Simulation summary

monoclinic Ca2CuF8 (space group No. 12), (100) face, film thickness 8.9 Å | DFT-r2SCAN | net magnetic moment μ 0.1 μB per atom
tetragonal Hf3ZrFe4 (space group No. 123), (110) face, film thickness 8.8 Å | DFT-r2SCAN | net magnetic moment μ 0.4 μB per atom
TaCo2Ni, slab model of the (0001) surface, around 12 Å in thickness, indices relative to the ordered structure's axes, outermost Co exchanged for Ir | DFT-PBEsol | net magnetic moment μ 0.1 μB per atom
Mn2SnS6 (space group C2/m), sheet, 1 layer | rVV10 | net magnetic moment μ 0.7 μB per atom
cubic Ba2TiRuO6 (space group No. 225) | DFT-HSE06 | net magnetic moment μ 0.2 μB per atom
orthorhombic YMn2PN (space group No. 63), (100) face, film thickness 3.6 Å | r2SCAN+rVV10 | net magnetic moment μ 1.8 μB per atom
NaCuF3 (space group Pnma), (001) surface, 10.7 Å film | DFT-HSE06 (remark: doubtful: two programs disagree under PBEsol) | net magnetic moment μ 0.2 μB per atom
hexagonal Nb2CrFe3 (space group No. 194), (10-10) face, film thickness 4.2 Å | DFT-r2SCAN (remark: doubtful) | net magnetic moment μ 1.0 μB per atom
monoclinic Sc2Mn2Ga2C (space group No. 12), (100) face, film thickness 8.7 Å | DFT-HSE06 | net magnetic moment μ 1.1 μB per atom
monoclinic Fe13Si2 (space group No. 12), (001) face, film thickness 14.0 Å | DFT-PBEsol | net magnetic moment μ 1.9 μB per atom
trigonal Ba2TiMnSe6 (space group No. 164), (10-10) face, film thickness 6.0 Å | DFT-PBEsol (remark: not the ground state) | net magnetic moment μ 0.3 μB per atom
Gd2Te3 (space group Pnma) | DFT-PBEsol | net magnetic moment μ 2.8 μB per atom
monoclinic Mn5BeTe6 (space group No. 8) | DFT-r2SCAN (remark: not the ground state) | net magnetic moment μ 2.1 μB per atom
tetragonal Ba2UMnS2O4 (space group No. 139) | DFT-r2SCAN | net magnetic moment μ 0.5 μB per atom
rhombohedral CsKOs2F12 (space group No. 166) | DFT-HSE06 | net magnetic moment μ 0.4 μB per atom
Mn2Ge, slab model of the (10-10) surface, ca. 14 Å thick, outermost manganese exchanged for nickel | BLYP | net magnetic moment μ 1.2 μB per atom